First-principles data

a-Ni48Al12O40, melt-quenched, begun with parallel moments, atoms at rest by PBEsol + Kubo-Greenwood (remark: this method missed its lab check on glasses; the true value may be far higher, owing to localization; functionals differ widely on it; its elements have begun to separate, so it may depend on the cell's size; a learned potential made the glass) -> residual resistivity of one spin channel alone (spin parallel to the starting moments) 1300 μΩ cm, residual resistivity of one spin channel alone (spin antiparallel to the starting moments) 630 μΩ cm
diamond(001) (2×1), H-covered apart from the site, reaction B(CH3)3(g) → B(CH3)2* + CH3* (dissociative adsorption) at the two atoms of one dimer (bare C and bare C), 1.01 nm² cell by rev-vdW-DF2//r²SCAN+rVV10 (remark: not checked against measurements) -> adsorption energy before reaction (negative if bound) -0.34 eV, reaction energy (from the separated reactants to the product) -2.12 eV
amorphous ternary oxide containing gallium and zinc in a mole ratio of 5 to 1, H atom (neighbours Ga at 1.58 Å (which has 3 O), Ga at 1.77 Å (4 O); nearest O at 2.30 and 2.46 Å) at an O vacancy with two H 3.8 and 4.0 Å away (charge +1; as unbonded H and H on metal; the missing O was bonded to 3 Ga; the metals nearest to the vacant site are Ga at 1.7 Å, Ga at 2.1 Å, Ga at 2.5 Å, Ga at 3.0 Å and Ga at 3.4 Å) by LAK on r²SCAN geometries (remark: a learned potential made the glass; this form is never the stable one in HSE06) -> net s spin on the atom (in its PAW sphere) 0.001 electrons
pristine Ru(0001) slab, band of the symmetric Mo-O stretch of O bonded to Mo and Ru (one mode per cell) at the reacting site before the step MoO2Cl* → MoO2* + Cl* (earlier: MoO2Cl2 dissociates at its bond to Cl), 1.0 nm² cell by rev-vdW-DF2 (remark: such values missed their lab check in r2SCAN+rVV10) -> harmonic wavenumber 763 cm-1
cubic BN, C–Be defect pair (C_N–Be_B), charge -1, spin 1/2, about C3v symmetry, nucleus: B with 4 N at 1.56 to 1.57 Å, 2.85 Å from the atom with the most spin, mean of 3 alike by PBEsol on HSE06 geometries -> isotropic ¹¹B hyperfine coupling a -1.62 MHz, axial ¹¹B hyperfine coupling b (A∥ = a + 2b) 0.74 MHz, quadrupole coupling eQVzz/h of ¹¹B -0.10 MHz, net spin on the atom (in its Voronoi cell) -0.001 electrons
4H-SiC, P–Mg defect pair (P_Si–Mg_Si), 4H polytype, charge 0, spin 1/2, on the quasi-cubic site of Si and the quasi-cubic site of Si, about C1 symmetry by DD-PBE0 on HSE06 geometries -> net spin on all the C atoms 0.91 electrons, net spin on all the Mg atoms 0.05 electrons, net spin on all the P atoms 0.00 electrons, net spin on all the Si atoms 0.04 electrons
oxidation of the Si–Si bond in the silicon cluster model SiH(SiH3)F-SiH3 by ClO⁻ in aqueous solution, 3 further explicit waters, etchant at 1 mol/L, multistep oxidation by r²SCAN-D4/SMD//B3LYP-D4 (remark: this method missed its lab check; no saddle was found, so a constrained structure stands in for it) -> Gibbs energy of the first transition state relative to the separated reactants (Si-O forms, 25 °C) 34.5 kJ/mol
SiHCl3 adsorbed on bare InP(110), coverage 0.68 per nm², intact by r²SCAN+rVV10 (remark: at best metastable, as a reacted form is lower in r2SCAN+rVV10) -> net Bader charge on the adsorbate -0.17 e, vacuum level shift on adsorption 0.32 eV
amine-functionalized monoclinic HfO2(001) (3.8 bridging NH2 per nm², 3.8 bridging OH per nm²), band of the O-H stretch of hydrogen-bonded OH bonded to two Hf and Mo (one mode per cell) at the reacting site after the step N-H* + MoO2Cl2 → N-MoO2Cl* + HCl, 1.1 nm² cell by PBEsol (remark: such values missed their lab check in r2SCAN+rVV10; the product may have lower forms) -> harmonic wavenumber 3430 cm-1
ScAl in No. 221, Hf dissolved, rich limits set by the pure elements or spontaneous vacancies, ignoring other compounds by RPBE on r²SCAN geometries (remark: the same calculation in r2SCAN missed its lab check; this route is in doubt) -> equilibrium activation energy of diffusion by Sc vacancies, from its most stable site (Sc-rich) 3.04 eV, equilibrium activation energy of diffusion by Sc vacancies, from its most stable site (Al-rich) 1.60 eV
fluorinated wurtzite ZnO(0001), with 5.6 bridging F per nm², O atom (in C2H3O2; bonded to C, and to Zn of the surface; one of 2 alike) of reacted acetic acid (split into C2H3O2 (on Zn) and H (on F)), coverage 0.92 per nm² by PBEsol ΔSCF on r²SCAN+rVV10 geometries (remark: not checked against measurements; the slab has an unscreened polarization field; other products may be lower) -> core-level O 1s binding-energy shift (relative to O bonded to C in gaseous AcOH) -1.01 eV
Ti in place of one N atom in the top plane of the TiN(100) surface, Ti relaxes off the site by BEEF-vdW on rescaled rev-vdW-DF2 geometries (remark: the same calculation in rev-vdW-DF2 missed its lab check on pure metals; magnetic, but relaxed without spin; metastable, as the impurity lies lower away from the site; reference state: run without spin, though it may be magnetic) -> segregation energy (from the like site 4.3 Å deep, negative if this site is favored) -3.95 eV
m-ZrO2, Ti–La defect pair (Ti_Zr–La_Zr), charge 0, spin 1/2, about C1 symmetry, nucleus: Zr with 7 O at 2.01 to 2.35 Å, 2.16 Å from the atom with the most spin by HSE06 (remark: a lower, rearranged state exists; the isotropic part lacks core polarization) -> axial ⁹¹Zr hyperfine coupling b (A∥ = a + 2b) -0.85 MHz
TiSi2 in No. 63, Cd dissolved, rich limits set by the pure elements or spontaneous vacancies, ignoring other compounds by PBEsol on r²SCAN geometries (remark: not checked against measurements) -> equilibrium activation energy of diffusion as an interstitial, from its most stable site (Ti-rich) 6.64 eV, equilibrium activation energy of diffusion as an interstitial, from its most stable site (Si-rich) 5.63 eV
the gas-phase protolysis MoOCl4 + CH3C(O)OH → MoO(CH3C(O)O)Cl3 + HCl by ωB97X-D3(BJ) -> Mo-Cl distance (reacting bond in the first reactant) 2.27 Å, Mo-Cl Mayer bond order (reacting bond in the first reactant) 1.09, Hirshfeld charge on the Mo in the first reactant 0.82 e, H-O distance (reacting bond in the second reactant) 0.97 Å, H-O Mayer bond order (reacting bond in the second reactant) 0.95
amorphous SiO2 with 4.1 F atoms/nm², C atom (bonded to 2 H and 2 C; one of 2 alike) of intact adsorbed BuNH2, coverage 0.69 per nm² by r²SCAN ΔSCF on r²SCAN+rVV10 geometries (remark: its lab check passed, but had no case like this; one small patch, and a learned potential made the glass; the surface is metastable, as it has a lower form) -> core-level C 1s binding energy (from the vacuum level of the adsorbate-free surface, calibrated to one measured line) 291.10 eV
a single Mn adatom at an A step (with a square microfacet) of Pt(111) by PBEsol -> distance to the nearest Pt atom (at the step's foot) 2.52 Å, Bader charge (at the step's foot) 0.89 e, magnitude of its Hirshfeld spin moment (at the step's foot) 4.17 μB
V2AlC in P63/mmc, Na migration by the interstitial mechanism by r²SCAN (remark: not checked against measurements) -> migration barrier (within the (001) plane) 0.19 eV, upper bound on the migration barrier (in all three dimensions) 5.68 eV, solution energy at the highest saddle (against bulk Na) 6.60 eV
2×1-reconstructed Si(100) surface with each dimer atom capped by a single hydrogen atom, reaction Si-H* + Ge2H6 → Si-GeH3* + GeH4 (ligand exchange on a hydrogen-ended surface; GeH3 = germyl), 1.18 nm² cell by transition-state theory on r²SCAN+rVV10 (remark: not checked against measurements) -> log10 of the rate of crossing the barrier in s⁻¹ (from the gas at 1 Torr, per free site, 100 °C) -25.4, log10 of the rate of crossing the barrier in s⁻¹ (from the gas at 1 Torr, per free site, 200 °C) -19.6, log10 of the rate of crossing the barrier in s⁻¹ (from the gas at 1 Torr, per free site, 300 °C) -15.8, log10 of the rate of crossing the barrier in s⁻¹ (from the gas at 1 Torr, per free site, 400 °C) -13.1, log10 of the rate constant of crossing the barrier in s⁻¹ (from the adsorbed state, 100 °C) -18.3, log10 of the rate constant of crossing the barrier in s⁻¹ (from the adsorbed state, 200 °C) -11.7
homogeneous gas-phase protolytic reaction between MoO2Br2 and PH3 producing MoO2(PH2)Br and HBr by r²SCAN-D4//ωB97X-D3(BJ) (remark: the same calculation in ωB97M-V missed its lab check on activation energies) -> activation enthalpy at 298 K (from separated reactants, singlet path) 108.9 kJ/mol
bare amorphous Al2O3, etch step CHF3(g) → CF2 (near the surface, with no covalent bond to it) + F (on 1 Al) + H (on 1 O) (CHF3 breaking its C-F bond), 1.11 nm² cell by r²SCAN+rVV10 (remark: not checked against measurements; one patch of a glass that a learned potential made; other bonds change too) -> activation barrier (from the adsorbed state) 0.57 eV, transition-state energy (relative to the separated reactants) -0.08 eV, reverse barrier 0.24 eV
HN(CH3)2_ads → N(CH3)2_ads + H_ads on aluminum-terminated Ni2Al3(10-11) by rev-vdW-DF2 -> N-H distance in the transition state (breaking bond) 1.52 Å, magnitude of the transition state's imaginary frequency (rigid slab) 1206 cm-1, net Bader charge on the adsorbate in the transition state -0.91 e, zero-point correction to the forward barrier -0.25 eV
amorphous ternary oxide containing indium and zinc in a mole ratio of 5 to 1, In atom (bonded to 6 O; 3.98 Å from the defect) at an O vacancy (charge +2; the missing O was bonded to 3 In; nearest metals In at 2.3 Å, In at 2.5 Å, In at 3.2 Å, In at 3.6 Å and In at 3.7 Å) by r²SCAN (remark: such values missed their lab check, which had only other elements; a learned potential made the glass; includes a lasting rearrangement of the glass; the sign means little, as η is near 1) -> quadrupole coupling C_Q of ¹¹⁵In 64 MHz, field-gradient asymmetry η 0.94
bilayer of BiTeBr (Te-Bi-Br from the bottom) on BiTeBr (Br-Bi-Te from the bottom) midway between AcB CbA and AcB AcB stacking, sites lettered from the bottom, anions in capitals by rev-vdW-DF2 (remark: not checked against measurements; sensitive to the choice of valence shells) -> energy relative to AcB CbA stacking 13.80 meV per unit cell, interlayer spacing between the facing atomic planes 3.309 Å
GaN, Mg–Ge defect pair (Mg_Ga–Ge_Ga), charge 0, atom: Mg with 4 N at 2.02 to 2.07 Å, part of the defect by r²SCAN -> Bader charge of Mg (ground state) 1.62 e
SiMe3Cl adsorbed on bare rutile GeO2(110), coverage 0.93 per nm², intact by r²SCAN+rVV10 (remark: at best metastable, as a reacted form is lower in r2SCAN+rVV10) -> deformation energy of the surface 0.17 eV, deformation energy of the adsorbate 0.08 eV, interaction energy of the deformed adsorbate and surface -1.25 eV, nonlocal dispersion term of the adsorption energy -0.46 eV
the reaction Ti(CH3CH(CH3)O)* + H* → Ti* + CH3CH(CH3)OH* on Si/Ti-terminated Ti5Si3(0001) by harmonic transition-state theory on RPBE//rev-vdW-DF2 (remark: the program warned about an electronic state; the saddle is only one stage's, and another may be higher; DFT didn't follow the whole path) -> log10 of the forward rate constant in s⁻¹ (200 °C, per site at unit coverages) -12.3, log10 of the forward rate constant in s⁻¹ (300 °C, per site at unit coverages) -7.8, log10 of the forward rate constant in s⁻¹ (400 °C, per site at unit coverages) -4.6, log10 of the backward rate constant in s⁻¹ (300 °C, per site at unit coverages) 11.6
RhSi in No. 62, Co replacing Rh (Co_Rh) by optB86b-vdW on r²SCAN geometries (remark: not checked against measurements) -> solution energy (against bulk Co and bulk Rh) 0.76 eV
hexagonal La2O3 in P-3m1, Si on La's site next to Zr on La's site, charge +1, spin 1/2, about Cs symmetry, nucleus: O with 5 La at 2.45 to 2.89 Å, 3.31 Å from the atom with the most spin, mean of 2 alike by r²SCAN on HSE06 geometries (remark: this charge is never the stable one; in a test radical the isotropic part was over 25% off the all-electron value) -> isotropic ¹⁷O hyperfine coupling a -7.24 MHz, axial ¹⁷O hyperfine coupling b (A∥ = a + 2b) -1.49 MHz
anatase (TiO2), F–Al defect pair (F_O–Al_Ti), charge +1, spin 1/2, about C1 symmetry, nucleus: Ti with 6 O at 1.88 to 2.28 Å, 2.28 Å from the atom with the most spin by HSE06 (remark: a lower, rearranged state exists) -> isotropic ⁴⁷Ti hyperfine coupling a 1.78 MHz, axial ⁴⁷Ti hyperfine coupling b (A∥ = a + 2b) -0.04 MHz, quadrupole coupling eQVzz/h of ⁴⁷Ti 28.8 MHz, field-gradient asymmetry η 0.04, net spin on the atom (in its Voronoi cell) -0.010 electrons, net s spin on the atom (in its PAW sphere) -0.001 electrons
Cu substituted for Ru at the metastable coincidence heterointerface between (110)-oriented RuAl and O-terminated (0001)-oriented α-quartz SiO2, substituting for Ru 0.7 Å from the interface plane, one solute atom per 1.26 nm², matched at 10:6 surface cells, rotated by 0°, SiO2 strained by 1.1% and -1% by r²SCAN (remark: not checked against measurements; an idealized interface, with no sites tried inside the SiO2; the partner has distorted; the clean interface may be only metastable; the host has moments that may be an artifact; the interface was relaxed in a higher electronic state) -> segregation energy from a substitutional site in bulk RuAl (negative if bound) -0.25 eV
amorphous ternary oxide containing indium and gallium in a mole ratio of 1 to 2, Ga atom (bonded to 4 O at 1.80 to 1.90 Å) (the 2nd highest in coupling of 5 such), defect-free, quenched sample 6 by r²SCAN (remark: such values missed their lab check; a learned potential made the glass) -> quadrupole coupling C_Q of ⁷¹Ga 19.9 MHz, field-gradient asymmetry η 0.51